Simulation summary

Compound	Symmetry	Functional	Remark	E_form [eV atom⁻¹]
NbTaCo	Imma	DFT-LDA	doubtful: it includes the strain energy of another functional's geometry	-0.05